Calculated properties

Task: estimate the rev-vdW-DF2 result for the elementary step SiCl3F* + * → SiCl2F* + Cl* on C54-TiSi2(111) with Si termination.
Answer: transition-state Si–Cl bond length for the bond being broken 2.28 angstrom, absolute value of the transition-state imaginary frequency, frozen slab 70 cm-1, Bader charge on the adsorbate in the transition state (net) -0.41 e and zero-point vibrational energy correction to the forward reaction barrier -0.03 eV

Q: What does rev-vdW-DF2 give for SiCl3N(CH3)2_ad → SiCl2N(CH3)2_ad + Cl_ad on δ-Ni2Si (100) (Ni-terminated, axes b < a < c)?
A: The transition-state Si–Cl bond length for the bond being broken is 2.23 angstrom, the absolute value of the transition-state imaginary frequency, frozen slab is 27 cm-1, the Bader charge on the adsorbate in the transition state (net) is -0.20 e and the zero-point vibrational energy correction to the forward reaction barrier is -0.02 eV.

Task: estimate the rev-vdW-DF2 result for SiHCl* → SiH* + Cl* on Cu(111).
Answer: transition-state Si–Cl bond length for the bond being broken 2.67 angstrom, absolute value of the transition-state imaginary frequency, frozen slab 104 cm-1, Bader charge on the adsorbate in the transition state (net) -0.12 e and zero-point vibrational energy correction to the forward reaction barrier -0.03 eV

Q: What does rev-vdW-DF2 give for SiCl2* → SiCl* + Cl* on Rh(211)?
A: The transition-state Si–Cl bond length for the bond being broken is 2.52 angstrom, the absolute value of the transition-state imaginary frequency, frozen slab is 84 cm-1, the Bader charge on the adsorbate in the transition state (net) is 0.16 e and the zero-point vibrational energy correction to the forward reaction barrier is -0.01 eV.